Calculated properties

According to RPBE//rev-vdW-DF2, the reaction Ir(MeCp)(cod)* → Ir(MeCp)* + cod* on Ir(211) precovered with 5.5 H per nm² (1.82 nm² cell, cod: 1,5-cyclooctadiene) (remark: the barrier may be far too high, as the path may not begin at the reactant's lowest pose; a lower path may have been missed; any barrier to entering the layer is left out) has an ETS − E(gas-phase reactant) of 1.30 eV. At the RPBE//rev-vdW-DF2 level, the Ru(acac)2(CO)2* → Ru(acac)(CO)2* + acac* step on Ru(0001) with 7.5 O per 100 Å² preadsorbed (1.59 nm² cell, acac: acetylacetonate) (remark: any barrier to entering the layer is left out; only an estimate, as no saddle converged) shows an ETS − E(gas-phase reactant) of 2.47 eV. According to r2SCAN+rVV10//rev-vdW-DF2, the reaction HCOOH* → HCO* + OH* on Rh(111) precovered with 1.3 hfac per nm² (1.57 nm² cell, hfac: hexafluoroacetylacetonate) (remark: the same calculation in rev-vdW-DF2 missed its lab check on clean surfaces' barriers; the barrier may be too high, as the path starts above the reactants' lowest state; any barrier to entering the layer is left out; the slab's lower magnetic state isn't used) has an ETS − E(gas-phase reactant) of -0.58 eV. According to RPBE//rev-vdW-DF2, CH3CH2OH* → CH3CH2O* + H* on Mo(110) precovered with 1.8 CH2CHCHCH2/nm² (in-plane cell area 1.12 nm²) (remark: the layer has a lower arrangement that the search missed; any barrier to entering the layer is left out) has an ETS − E(gas-phase reactant) of 0.38 eV. At the RPBE//rev-vdW-DF2 level, the cleavage of CH3CH2CH3* into CH3CHCH3* and H* on Al/Cu-terminated η2-CuAl(001) (setting with b shortest and a longest) shows an ETS − E(gas-phase reactant) of 1.72 eV. According to RPBE//rev-vdW-DF2, the reaction Co(iPr-dad)2* → Co(iPr-dad)* + iPr-dad* on Co/Si-terminated CoSi(100) precovered with 15.4 Si per nm² (1.56 nm² cell, iPr-dad: 1,4-diisopropyl-1,4-diazabutadiene) (remark: the barrier may be far too high, as the path may not begin at the reactant's lowest pose; the surface itself rearranges; the layer is metastable; only an estimate, as no saddle converged) has an ETS − E(gas-phase reactant) of 1.18 eV. According to RPBE//rev-vdW-DF2, the reaction Al(CH3)2Cl* → Al(CH3)2* + Cl* on Al-terminated θ-CuAl2(001) precovered with 3.8 (Cp) per nm² (in-plane cell area 1.83 nm²) (remark: the barrier may be far too high, as the path may not begin at the reactant's lowest pose; the surface itself rearranges; the layer rearranges into a higher form than its reference, and a lower one may exist; the search may have missed a lower arrangement of the layer; any barrier to entering the layer is left out; only an estimate, as no saddle converged) has an ETS − E(gas-phase reactant) of 1.01 eV. According to RPBE//rev-vdW-DF2, Ta(CH3)3Cl2* → Ta(CH3)2Cl2* + CH3* on Ta-precovered, Al-terminated Al3Ta(110) (17.9 Ta/nm²) (in-plane cell area 1.4 nm²) (remark: DFT didn't follow the whole path; further bonds break past the saddle) has an ETS − E(gas-phase reactant) of -3.17 eV.